Computed values

compound, symmetry, theory, "energy to lift an f electron into the empty bands, in the Hubbard-I limit [eV]"
PrSbTe, P4/nmm, GGA-PBEsol, 4.5